Crystal; Space group; Case; Theory; Calculated minimum direct band gap [eV]
BaCa3Se4; P4/mmm, tetragonal; at p = 2 GPa; TM; 1.872